First-principles data

diamond cubic silicon in Fd3̄m, cubic, Al at a substitutional site by r2SCAN with HSE06 band edges -> unpaired electrons (charge 0) 1, unpaired electrons (charge -1) 0.00
CaWO₄ (calcium tungstate) in I4₁/a, tetragonal, Li at the Ca position by r2SCAN with HSE06 band edges -> unpaired electrons (charge +1) 0.00, unpaired electrons (charge 0) 1, unpaired electrons (charge -1) 0.00
Ba₃CdTa₂O₉ (barium cadmium tantalate) in P3̄m1, trigonal, O vacancy, crystallographic site 6i, (x, y, z) = (0.18, 0.82, 0.69) by r2SCAN with HSE06 band edges (remark: further charges may be stable) -> transition level above valence band (+2/0) 3.40 eV, transition level below conduction band (+2/0) 1.70 eV
monoclinic ZrO2 in P21/c, Mg on Zr's site next to Ta on Zr's site by HSE06 hybrid DFT (remark: the host may rearrange around Mg_Zr–Ta_Zr(+2); the host may rearrange around Mg_Zr–Ta_Zr(+1)) -> transition level above valence band (+2/+1) 0.57 eV, transition level below conduction band (+2/+1) 4.63 eV
SrY₂O₄ (strontium yttrium oxide) in Cmcm, orthorhombic by r2SCAN with HSE06 band edges -> p type limit above valence band 1.27 eV, n type limit below conduction band -0.28 eV
2H-WTe2 in P63/mmc, F on Te's site by r2SCAN+rVV10 with HSE06 band edges -> zero phonon line (hole capture at charge 0) 0.71 eV, relaxation energy (hole capture at charge 0) 0.35 eV, mean phonon energy (hole capture at charge 0) 14 meV, lower bound on the Huang Rhys factor (hole capture at charge 0) 25.6, classical barrier to nonradiative capture (hole capture at charge 0) 0.09 eV, emission peak if radiative (hole capture at charge 0) 0.35 eV
2H-tungsten disulfide in P6₃/mmc, hexagonal, N at the S position neighboring O at the S position by HSE06 hybrid DFT (remark: N_S–O_S(0) has its parts in two layers) -> net spin moment (charge 0) 1 μB
Zr5GeSb3 in P63/mcm, neutral Ge vacancy, Ge-rich by r2SCAN meta-GGA -> defect formation energy 1.17 eV